Computed values

[r2SCAN] Hf3Se4 (C2/m, No. 12): electronic DOS in a window of about ±0.2 eV centered on the Fermi energy = 0.452 states/eV per atom
[vdW-DF-cx] ScSbO4 (I4_1md, No. 109), Sn incorporated on the Sb sublattice (Sn_Sb), 1 in every 4 substituted: calculated largest energy gap near the Fermi level = 1.323 eV, calculated HOMO-LUMO energy gap ΔE_HL = 0.000 eV
[optB86b-vdW] AlMgCa (P-62m, No. 189), In incorporated on the Al sublattice (In_Al) (next to 6 Ca and 3 Mg), 1 in every 9 substituted: electronic DOS in a window of about ±0.4 eV centered on the Fermi energy = 0.539 states/eV per atom
[HSE06] TiHf2N2 (001) (C2/m, No. 12), 22.5 Å thick layer: electronic DOS in a window of about ±0.2 eV centered on the Fermi energy = 0.323 states/eV per atom
[PBEsol] ordered Cs0.75Rb0.25GdSe2 (R-3m, No. 166): magnetic moment = 1.75 Bohr magnetons per atom
[r2SCAN] Ag2SiTe3 (010) (Cmc2_1, No. 36), 7.6 Å thick layer: electron affinity = 4.04 eV
[PBEsol] BaGe7As6P6 (P-1, No. 2) (remark: doubtful): m_h* (harmonic average over directions) = 0.389 m_e
[LDA] ordered In0.375Al0.625P0.75As0.25 (Pm, No. 6), Hg incorporated on the In sublattice (Hg_In) (site 2 of 3), 1 in every 6 substituted (remark: doubtful: it includes the strain energy of another functional's geometry): substitution energy = 1.38 eV
[PBEsol] Zr3TaN (Pm-3m): electronic DOS in a window of about ±0.4 eV centered on the Fermi energy = 0.658 states/eV per atom
[HSE06] BiCoLa3 (I4/mcm, No. 140), Sn incorporated on the Bi sublattice (Sn_Bi), 1 in every 6 substituted: substitution energy = 0.26 eV
[v2-sregTM] Nb2Zr2C3 (R-3m, No. 166): electronic DOS in a window of about ±0.2 eV centered on the Fermi energy = 0.538 states/eV per atom
[LDA] ZrCu2Te3 (C2/m, No. 12) (remark: doubtful: it includes the strain energy of another functional's geometry): ΔH_f = -0.49 eV per atom